Calculated properties

At the BEEF-vdW level, BaNiGa₂ [#166] shows a mean density of states in a window of roughly ±0.2 eV centred on EF of 0.766 states/eV per atom and a mean carrier speed at the Fermi energy of 4.287 10⁵ m/s.
At the LDA level, a (110)-oriented film of K₂CuO₂ (about 11 Å thick (on the ordered crystal's own axes), with Co for the outermost Cu) (remark: doubtful: the run may have ended in a false, metastable or unconverged electronic or spin state) shows a mean density of states in a window of roughly ±0.2 eV centred on EF of 1.696 states/eV per atom, a spin polarisation in the vicinity of the Fermi level of -24.67 % and a maximum spin magnetic moment on a single atom of 2.126 μB.
At the r2SCAN level, the (11-20) Cr₂GaC surface [#160] (7.1 Å film) (remark: doubtful) shows a mean density of states in a window of roughly ±0.2 eV centred on EF of 0.503 states/eV per atom, a spin polarisation in the vicinity of the Fermi level of 38.07 % and a maximum spin magnetic moment on a single atom of 2.898 μB.
According to MVS, the (110) Sc₂TiAs₃ surface [#139] (10.6 Å film) has a mean density of states in a window of roughly ±0.2 eV centred on EF of 0.382 states/eV per atom.
At the PBEsol level, Ru₂Co₃Al₅ [#123] shows a mean density of states in a window of roughly ±0.2 eV centred on EF of 0.491 states/eV per atom.
According to HSEsol, the (100) surface of SrMg2AuGa [I4mm] (8.9 Å film) has a mean density of states in a window of roughly ±0.2 eV centred on EF of 0.577 states/eV per atom.
According to LDA, MnFeAs [F-43m] has a mean density of states in a window of roughly ±0.2 eV centred on EF of 0.933 states/eV per atom, a mean carrier speed at the Fermi energy of 1.640 10⁵ m/s, a spin polarisation in the vicinity of the Fermi level of 98.15 % and a maximum spin magnetic moment on a single atom of 2.194 μB. Experimentally, MnFeAs (tetragonal, P4/nmm) has an ordered moment of 3.6 μB (for Mn, 290 K).
According to r2SCAN, Ba₂CuO₃ [#71] has a mean density of states in a window of roughly ±0.2 eV centred on EF of 0.114 states/eV per atom.
At the r2SCAN level, La₂InGa [#123] shows a mean density of states in a window of roughly ±0.2 eV centred on EF of 0.509 states/eV per atom and a mean carrier speed at the Fermi energy of 3.982 10⁵ m/s.
According to HISS, a (100)-oriented film of BaSr₈Ca₄ (about 7 Å thick (on the ordered crystal's own axes)) has a mean density of states in a window of roughly ±0.2 eV centred on EF of 1.022 states/eV per atom.
At the PBEsol level, the (110) VSn surface [#139] (9.0 Å film) shows a mean density of states in a window of roughly ±0.2 eV centred on EF of 0.950 states/eV per atom.
At the r2SCAN level, the (0001) GdCd₃ surface [#194] (7.4 Å film) (remark: doubtful) shows a mean density of states in a window of roughly ±0.2 eV centred on EF of 0.559 states/eV per atom.
According to r2SCAN+SOC, the (010) Sc₃TaNb₂C₆ surface [#12] (4.8 Å film) has a mean density of states in a window of roughly ±0.2 eV centred on EF of 0.480 states/eV per atom.
According to BEEF-vdW, a (110) film of MgYPt2 (about 7 Å thick, with Cd for the outermost Mg) has a mean density of states in a window of roughly ±0.2 eV centred on EF of 0.257 states/eV per atom.
At the HISS level, InAu2Sb [R-3m] shows a mean density of states in a window of roughly ±0.2 eV centred on EF of 0.375 states/eV per atom and a mean carrier speed at the Fermi energy of 12.72 10⁵ m/s.
At the PBEsol level, the (100) Ti₂Pd₂Ag surface [#127] (7.4 Å film) shows a mean density of states in a window of roughly ±0.2 eV centred on EF of 1.383 states/eV per atom.